Calculated properties

At the PBE+D3(BJ) level, WMoS4 (Pm) shows a d_min(S–first shell) of 2.399 Å and a d_max from S to its first coordination shell of 2.407 Å.

According to DFT-PBEsol, LiFeS2 (C2/m, monoclinic) has a d_min(S–first shell) of 2.265 Å and a d_max from S to its first coordination shell of 2.541 Å.

According to PBE+D3(BJ), NbW3S7Se (Pm, monoclinic) has a d_min(S–first shell) of 2.404 Å and a d_max from S to its first coordination shell of 2.455 Å.

At the DFT-PBEsol level, NaVS2 (C2/m, monoclinic) shows a d_min(S–first shell) of 2.407 Å and a d_max from S to its first coordination shell of 2.422 Å.

At the DFT-PBE level, AuSbS2 (C2/m, monoclinic) shows a d_min(S–first shell) of 2.573 Å and a d_max from S to its first coordination shell of 2.810 Å.

At the DFT-r2SCAN level, Cd2ZnSSe2 (Cm, monoclinic) shows a d_min(S–first shell) of 2.381 Å and a d_max from S to its first coordination shell of 2.567 Å.

According to DFT-PBE, ordered Sn0.5Ge0.5S0.5Te0.5 (Cm, monoclinic) has a d_min(S–first shell) of 2.545 Å and a d_max from S to its first coordination shell of 2.754 Å.

At the PBE+D3(BJ) level, NbWS2Se2 (Pm) shows a d_min(S–first shell) of 2.422 Å and a d_max from S to its first coordination shell of 2.438 Å.

At the DFT-r2SCAN level, ordered Cd0.25Mg0.5Zn0.25S0.75Se0.25 (Cm, monoclinic) shows a d_min(S–first shell) of 2.364 Å and a d_max from S to its first coordination shell of 2.549 Å.

At the DFT-r2SCAN level, LiZr2S4 (C2/m, monoclinic) shows a d_min(S–first shell) of 2.559 Å and a d_max from S to its first coordination shell of 2.645 Å.

At the DFT-r2SCAN level, Mg3ZnCd2S3Se3 (Cm) shows a d_min(S–first shell) of 2.366 Å and a d_max from S to its first coordination shell of 2.579 Å.

At the DFT-PBEsol level, AgS (C2/c, monoclinic) shows a d_min(S–first shell) of 2.412 Å and a d_max from S to its first coordination shell of 2.517 Å.

According to DFT-PBEsol, CuGaSTe (R3m) (+2% uniaxial strain along [0001]) (remark: doubtful) has a d_min(S–first shell) of 2.226 Å.

According to DFT-PBEsol, Cd3Zn3STe5 (Cm, monoclinic) has a d_min(S–first shell) of 2.451 Å and a d_max from S to its first coordination shell of 2.550 Å.

At the PBE+D3(BJ) level, ordered Hf0.5Zr0.5SnS4 (Pm, monoclinic) shows a d_min(S–first shell) of 2.506 Å and a d_max from S to its first coordination shell of 2.645 Å.

According to DFT-PBEsol, Hg2SSe (Cm) has a d_min(S–first shell) of 2.553 Å and a d_max from S to its first coordination shell of 2.584 Å.

At the PBE+D3(BJ) level, InVS2Se2 (Cm, monoclinic) shows a d_min(S–first shell) of 2.331 Å and a d_max from S to its first coordination shell of 2.696 Å.

At the DFT-PBEsol level, In2S2Se (Cc, monoclinic) shows a d_min(S–first shell) of 2.540 Å and a d_max from S to its first coordination shell of 2.797 Å.

According to DFT-PBE, ordered ZnS0.25Se0.375Te0.375 (Pm, monoclinic) has a d_min(S–first shell) of 2.366 Å and a d_max from S to its first coordination shell of 2.444 Å.

According to DFT-r2SCAN, RbAu3S2 (C2/m, monoclinic) has a d_min(S–first shell) of 2.303 Å and a d_max from S to its first coordination shell of 2.338 Å.

According to PBE+D3(BJ), PtSn2Nb2S10 (Cm, monoclinic) (shear strain of +4.5% between the [001] and [010] directions) has a d_min(S–first shell) of 2.308 Å.

According to DFT-PBE, ordered PbS0.5Se0.5 (Pmm2, orthorhombic) (uniaxial strain ∥ [010]: +1%, transverse dimensions constant) (remark: doubtful) has a d_min(S–first shell) of 2.911 Å and a d_max from S to its first coordination shell of 3.235 Å.

At the PBE+D3(BJ) level, silicon disulfide (P2_1/c, monoclinic) shows a d_min(S–first shell) of 2.136 Å and a d_max from S to its first coordination shell of 2.147 Å.

According to r²SCAN+D3(BJ), ordered MoS0.25Se1.75 (Pm, monoclinic) has a d_min(S–first shell) of 2.404 Å and a d_max from S to its first coordination shell of 2.413 Å.

According to PBE+D3(BJ), ordered WS1.5Se0.5 (Cm, monoclinic) has a d_min(S–first shell) of 2.403 Å and a d_max from S to its first coordination shell of 2.414 Å.

According to r²SCAN+D3(BJ), ordered W0.5Mo0.5S0.75Se1.25 (Cm, monoclinic) has a d_min(S–first shell) of 2.402 Å and a d_max from S to its first coordination shell of 2.424 Å.

According to DFT-PBEsol, ordered Cd0.25Zn0.75S0.875Se0.125 (Cm, monoclinic) has a d_min(S–first shell) of 2.307 Å and a d_max from S to its first coordination shell of 2.519 Å.

At the PBE+D3(BJ) level, W2MoS3Se3 (Cm, monoclinic) shows a d_min(S–first shell) of 2.404 Å and a d_max from S to its first coordination shell of 2.418 Å.

According to DFT-PBEsol, rubidium fluorosulfite (P2_1/m, monoclinic) has a d_min(S–first shell) of 1.477 Å and a d_max from S to its first coordination shell of 1.477 Å.

According to DFT-PBEsol, Cd10SSe9 (Cm) has a d_min(S–first shell) of 2.532 Å and a d_max from S to its first coordination shell of 2.561 Å.

At the PBE+D3(BJ) level, SnSSe (C2/m, monoclinic) shows a d_min(S–first shell) of 2.597 Å and a d_max from S to its first coordination shell of 2.613 Å.

According to DFT-PBEsol, a 2D slab of GeSSe (+0.8% in-plane biaxial strain) has a d_min(S–first shell) of 2.443 Å and a d_max from S to its first coordination shell of 2.443 Å.